Simulation summary

When Si(CH3)2 adsorbed on the Cu (111) facet is calculated with rev-vdW-DF2, the shortest bond from adsorbate Si to surface Cu is 2.34 Å, the C-H bond length within the adsorbate is 1.10 Å and the C-Si bond length within the adsorbate is 1.90 Å.